{"compound": "(101) surface of α-cristobalite SiO2 with a single-silanol density of 4.9 nm⁻²", "system": "etch step (*O)3SiCl + H2O(g) → (*O)2SiCl(OH) + *OH (H2O breaking the Si-O back bond), supercell cross-section 1.63 nm²", "method": "HSE06-D3(BJ)//r²SCAN+rVV10", "remark": "r2SCAN+rVV10 missed its lab check on barriers; a higher saddle may lie on the way", "activation energy from the adsorbed state [eV]": 1.77, "transition state energy E_TS referenced to the free reactants [eV]": 1.15, "E_a (reverse) [eV]": 1.14}
{"compound": "2×1-reconstructed Si0.5Ge0.5(100) surface, one H per dimer atom", "system": "etch step H2O2(g) → H2O (near the surface, with no covalent bond to it) + O (on its neighbour Si and a further Si), with the surface's Si-Si parted (the first reaction of H2O2 near the Ge-Si back bond of (*Si)2(*SiH)GeH), at a site where one Si atom starts bonded to Si at 2.35, Ge at 2.38, Ge at 2.40, Ge at 2.41 Å, 1.22 nm² cell", "method": "rev-vdW-DF2//r²SCAN+rVV10", "remark": "r2SCAN+rVV10 missed its lab check on barriers; another bond may react more easily; one random arrangement of the alloy", "activation energy from the adsorbed state [eV]": 0.46, "apparent activation barrier relative to the separated reactants [eV]": 0.19, "E_b,rev [eV]": 4.94, "largest cumulative energy rise between any state and a later one on the reaction pathway [eV]": 0.46}
{"compound": "clean Si(001)-(2×1) with rebonded SB steps", "system": "reaction Si3H8(g) → SiH(SiH3)2* + H* (dissociative adsorption) at the two atoms of the upper terrace's last dimer (bare Si and bare Si), periodic surface cell, 4.73 nm²", "method": "HSE06-D3(BJ)//r²SCAN+rVV10", "remark": "r2SCAN+rVV10 missed its lab check on barriers; the steps were kept buckled, though a level form with spins is lower in some methods", "activation energy from the adsorbed state [eV]": 0.57, "relative energy of the transition state (zero = separated reactants) [eV]": -0.57, "energy barrier of the reverse step [eV]": 2.17, "max(E_j − E_i) over all states i and later states j of the reaction path [eV]": 0.57}
{"compound": "TiN (100), bare", "system": "reaction [C6H13S]* + Ru(tmm)(CO)3 → [C6H13S]Ru(tmm)(CO)2* + CO (Ru(tmm)(CO)3 = tricarbonyl(trimethylenemethane)ruthenium) at a full inhibitor layer of hexanethiol (bound by HexSH → C6H13S* + ½ H2; 5.6 per nm²), less one molecule per cell,, simulation cell cross-section 1.78 nm²", "method": "rev-vdW-DF2//r²SCAN+rVV10", "remark": "not checked against measurements; a higher saddle may lie on the way; an unconfirmed saddle; its electronic state is in doubt; other bonds change too", "activation barrier from the adsorbed state [eV]": 3.28}